Calculated properties

formula  system  functional  remark  result
the reaction PFO* → PF* + O* on Rh(100)  -  r2SCAN+rVV10//rev-vdW-DF2  not checked against measurements  reaction energy (each species adsorbed separately) -0.40 eV
Al<sub>3</sub>O<sub>3</sub>N in non-crystalline form  reaction Al-N + HCl → Al-Cl + H-N of one molecule with one Al-N bond, at one 1.97 Å bond picked as typical, with the attacked Al bonded to 3 O and 2 N, and the leaving N to 4 Al at angles of 88°, 98° and 124° to the bond  r2SCAN on r2SCAN+rVV10 geometries  the same calculation in r2SCAN+rVV10 missed its lab check on reaction energies; a learned potential made the glass; other bonds change too; the search is unsure in glasses with a metal; the molecule falls apart with no barrier  reaction energy (from the free gas and the empty glass, negative if favourable) 2.35 eV
H<sub>12</sub>Si<sub>108</sub> model of a-Si:H with 10% H  reaction Si-Si + H2S → Si-SH + H-Si of one molecule with one Si-Si bond, at one 2.41 Å bond picked as typical, with the attacked Si bonded to 4 Si, and the leaving Si to 4 Si at angles of 90°, 107° and 118° to the bond  rev-vdW-DF2 on r2SCAN+rVV10 geometries  the same calculation in r2SCAN+rVV10 missed its lab check on reaction energies; a learned potential made the glass; some cells of the glass have a lower form  reaction energy (from the free gas and the empty glass, negative if favourable) -0.35 eV
reaction HI* → H* + I* on Ru(0001) precovered with 3.1 Me-amd per nm²  1.59 nm² cell, Me-amd: N,N'-dimethylacetamidinate  optB88-vdW//rev-vdW-DF2  not checked against measurements  reaction energy (each species adsorbed separately) -2.19 eV
boron-doped amorphous silica (4 B per 15 Si, Si<sub>30</sub>B<sub>8</sub>O<sub>72</sub> supercell)  reaction Si-O + NH3 → Si-NH2 + H-O of one molecule with one Si-O bond, mean over 3 typical bonds  rev-vdW-DF2 on r2SCAN+rVV10 geometries  the same calculation in r2SCAN+rVV10 missed its lab check on reaction energies; the glass is a bond-switching model  reaction energy (from the free gas and the empty glass, negative if favourable) 0.91 eV
reaction HfCpCl3* + Si* → HfCpCl2* + SiCl* on Si-terminated HfSi(210) (axes b < c < a)  -  optB88-vdW//rev-vdW-DF2  this method puts whole depositions too far uphill  reaction energy (each species adsorbed separately) 0.11 eV
conversion of surface-bound cyclo[CCH(O)CH<sub>2</sub>CH<sub>2</sub>CHCHCH<sub>2</sub>CH<sub>2</sub>] to cyclo[CCH(O)CH<sub>2</sub>CH<sub>2</sub>CCHCH<sub>2</sub>CH<sub>2</sub>] by O adatoms, with OH* as co-product, on Ir(100)  -  rev-vdW-DF2  not checked against measurements  reaction energy (each species adsorbed separately) -0.60 eV
borophosphosilicate glass with three B and two P to 14 Si (modelled as Si28B6P4O75)  reaction P=O + H2 → P(H)-OH of one molecule with one P=O bond, at one 1.45 Å bond picked for a low product, with the attacked P bonded to 4 O, and the double bond's O to 1 P  rev-vdW-DF2 on r2SCAN+rVV10 geometries  the same calculation in r2SCAN+rVV10 missed its lab check on reaction energies; the glass is a bond-switching model  reaction energy (from the free gas and the empty glass, negative if favourable) 0.32 eV